First-principles data

ion-pair dissociation channel e⁻ + H2O2 → OH⁻ + OH⁺ + e⁻ (gas phase), parent molecule: hydrogen peroxide; PBE0-D3(BJ)//ωB97X-D3(BJ) (remark: not checked against measurements); thermochemical onset at 0 K: 13.36 eV
gaseous InMe2(NMe2), name: (dimethylamido)dimethylindium; ωB97M-V without VV10//ωB97X-D3(BJ); μ: 0.85 D
pair of neutral Nb and Hf atoms in vacuum, lowest state found, E(AB) − E(A) − E(B); scalar-relativistic LDA (remark: not checked against measurements; lacks spin-orbit coupling, which matters here); E_int at R = 1.1 Å: 125.5 eV; E_int at R = 1.2 Å: 75.99 eV; E_int at R = 1.3 Å: 45.00 eV; E_int at R = 1.4 Å: 25.32 eV; E_int at R = 1.5 Å: 12.99 eV; E_int at R = 1.6 Å: 5.436 eV
F-covered Si0.5Ge0.5(100) surface (2×1, 1 F on each dimer atom), etch step (*GeF)(*Si)2SiF + HF(g) → (*GeF)(*Si)SiF2 + *SiH (HF breaking the Si-Si back bond), initial coordination shell of Si: F at 1.60 Å, two Si at 2.35 and 2.36 Å, Ge at 2.47 Å, rupture of the 2.36 Å bond, supercell area 1.22 nm²; transition-state theory on HSE06-D3(BJ)//r²SCAN+rVV10 with a ωB97M-V cluster correction (remark: r2SCAN+rVV10 missed its lab check on barriers; one random arrangement of the alloy); log10 of the forward rate per vacant site (s⁻¹) from the gas at a reactant partial pressure of 1 Torr and 25 °C: -17.8; log10 of the forward rate per vacant site (s⁻¹) from the gas at a reactant partial pressure of 1 Torr and 250 °C: -8.8; log10 of the forward rate per vacant site (s⁻¹) from the gas at a reactant partial pressure of 1 Torr and 600 °C: -4.0; log10 of the elementary-step rate constant in s⁻¹ from the adsorbed state at T = 25 °C: -15.8; log10 of the elementary-step rate constant in s⁻¹ from the adsorbed state at T = 250 °C: -3.5; log10 of the elementary-step rate constant in s⁻¹ from the adsorbed state at T = 600 °C: 3.0
an O vacancy with added N near the interface of amorphous SiO2 on amorphous InGaZnO4 (model 2), 1.7 Å into the amorphous SiO2 from interface 1; HSE06 (remark: one site in one model; a nearby site is lower; a lower state of another sort isn't counted; includes a wider rearrangement of the stack; not checked against measurements); energy required to remove the N atom to a free neutral atom at fixed defect charge +1: 5.13 eV
AlCl/Ru(0001), cell cross-section 1.02 nm^2; r²SCAN+rVV10//rev-vdW-DF2 (remark: not checked against measurements; at best metastable in rev-vdW-DF2); average chemisorption or physisorption energy per adsorbate at 11.8 per nm², negative if bound: -3.47 eV
gas-phase dissociation B(iPr)Cl2 → B(iPr)Cl + Cl; B2GP-PLYP-D3(BJ)//ωB97X-D3(BJ) (remark: not checked against measurements); ΔE_diss(0 K): 5.15 eV
COS adsorbed on hydroxylated monoclinic HfO2(-111), with 2.3 terminal OH and 2.3 bridging OH per nm², coverage 0.76 per nm², reacted: CHSO2 (with OH from the surface, on Hf); r²SCAN+rVV10 (remark: not checked against measurements; other products may be lower); E_ads for reactive adsorption from the gas phase (negative if exothermic): -0.82 eV